Calculated properties

compound & space group & system & functional & result \\
\hline
ZrTe & - & $\mathrm{V_{Zr}}^{×}$ in a sheet, 36-atom cell, Zr-rich & PET-OMat-S (machine-learned potential) & defect formation energy 1.02 eV \\
Ti2TaAl9 & C2/m & - & r2SCAN & shortest distance between two atoms 2.686 Å \\